Computed values

Compound, Space group, Functional, Cell volume per atom [Å^3/atom]
Be3HgS4, P-43m, GGA-PBEsol, 16.8
Y₆In₃O₂, I4/mmm, r2SCAN+rVV10, 24.3
ZrSe₅, Cmcm, rev-vdW-DF2, 26.3
Ir₂NiO₆, P4₂/mnm, r²SCAN, 10.2